{"compound": "ScTa2Al4", "space_group": "I4/mmm", "method": "r²SCAN", "n(Sc 3d) per atom summed over filled states": 1.8, "occupied Sc 3d band centre relative to EF [eV]": -1.49, "n(Ta 5d) per atom summed over filled states": 4.2, "occupied Ta 5d band centre relative to EF [eV]": -2.03, "n(Al 3p) per atom summed over filled states": 2.3, "occupied Al 3p band centre relative to EF [eV]": -3.05}